Cs₂Cd₂SnTe₄ (C2/m, No. 12) / r²SCAN / E_form -0.80 eV atom⁻¹
La₅Si₂O₁₂ (C2/m, No. 12) / GGA-PBEsol / average distance from Si to its 6 nearest neighbors 1.841 Å
Cs₃CdCl₅ (I4/mcm, No. 140), neutral Cs interstitial (Csᵢ), 36-atom cell / r²SCAN+D4 / M_tot per cell 1 μ_B / highest spin moment of any atom 0.291 μ_B
RbCeSe₂ (R3̄m, No. 166), (112̄0) slab, 4.3 Å film / HSE / highest spin moment of any atom 0.987 μ_B
KNa₂YI₆ (R3, No. 146), neutral vacant I site (Va_I) (site 1 of 2), 30-atom cell / r²SCAN / M_tot per cell 1 μ_B / highest spin moment of any atom 0.294 μ_B
rutile-type tungsten dioxide, O-site S (S_O), 25% S / r²SCAN / DOS within ~0.4 eV of E_F 0.314 states/eV per atom
B1 strontium sulfide, (1 1 0) slab, 8.4 Å film / HSE / γ_surf 0.85 J/m2
U₂Ru₂Sn (P4/mbm, No. 127), Sn-site Bi (Bi_Sn), 1 in 6 / HSE / DOS within ~0.4 eV of E_F 0.967 states/eV per atom
MgCr5Se8 (I-4m2), Mo substituting for Cr (4-fold site), 1 in 10 / r²SCAN (remark: doubtful: the cells may differ in a second way, such as a distortion that only some of them made, so their differences needn't come from the stated change) / DOS within ~0.4 eV of E_F 0.242 states/eV per atom
W₂TiMoTe₈ (P1, No. 1), Mo-site Al (Al_Mo), 1 in 4 / PET-OMAD-S (machine-learned potential) (remark: doubtful: it includes the strain energy of another functional's geometry) / energy of substitution 1.09 eV
Zr₂Ta₂Rh (I4/mmm, No. 139), (1 1 0) slab, 4.7 Å film / GGA-PBEsol / DOS within ~0.2 eV of E_F 1.301 states/eV per atom
TiCoSi (P31m, No. 157), Ti-site Lu (Lu_Ti), 1 in 9 / GGA-PBEsol / DOS within ~0.4 eV of E_F 0.703 states/eV per atom